Calculated properties

Q: What does r²SCAN give for zinc aluminum telluride (space group P4̄2m, tetragonal)?
A: The V/N is 30.8 Å³/atom.